Simulation summary

compound & system & functional & remark & result \\
\hline
α-aluminum(III) oxide & H at an interstitial site, charge state -1, free-carrier scattering neglected, defect concentration 1 × 10²⁰ cm⁻³ & r2SCAN + T-matrix and Boltzmann transport & this method missed its lab check on dopants that give free carriers; the defect's scattering is probably a little low & lattice thermal conductivity perpendicular to the c axis at 300 K 33.4 W m⁻¹ K⁻¹; κ$_L$ ∥ c at 300 K 34.6 W m⁻¹ K⁻¹ \\
2 H added to a Ga vacancy near the interface of a-HfO$_2$ deposited on a-InGa$_3$Zn$_2$O$_8$ & 3.0 Å into the a-InGa$_3$Zn$_2$O$_8$ from interface 1 & HSE & one site in one model; the passivant doesn't stay bonded at the defect & net spin magnetic moment in charge state +1 0.00 μ_B \\
tetragonal HfO$_2$:Al,P (P42/nmc, 6.25% Al and 6.25% P relative to all cations) & no applied stress, one SQS realization with cell contents Hf$_{28}$Al$_2$P$_2$O$_{64}$ & GGA-PBEsol & not checked against measurements; the tetragonal cell is distorted, and is tetragonal only on average & shortest lattice parameter of the pseudocubic cell 5.014 Å; middle pseudocubic lattice parameter 5.049 Å; longest pseudocubic lattice parameter 5.176 Å \\
added Cu atom in hydrogenated amorphous silicon carbide with 42% H (SiC:H) & q = 0, cell-to-cell mean & r²SCAN & the glass is a bond-switching model & saddle-point net spin moment for migration 1 μ_B; distance from Cu to its nearest atom at the transition state of migration 1.84 Å; host strain energy at the saddle point of the hop 1.42 eV \\